- AlInNa$_{2}$SeS$_{3}$ (space group P1): PBEsol static relative permittivity 8.2
- Eu2Cu2SiGe (space group P-6m2): PBEsol+U density of electronic states g(E) within roughly 0.2 eV on either side of the Fermi level 0.819 states/eV per atom, spin polarisation of the electronic states near the Fermi level -16.70 %, maximum site-projected spin moment 6.705 Bohr magnetons
- NbWRuNi (space group P-1): SevenNet-l3i5 (machine-learned potential) average volume per atom 14.7 A^3/atom
- ordered InSe$_{0.75}$S$_{0.25}$ (space group R3m), uniaxial strain ∥ [11-20]: +0.5%: rVV10 strain energy per atom 0.119 meV/atom, axial stress under uniaxial loading (tensile positive) 0.245 GPa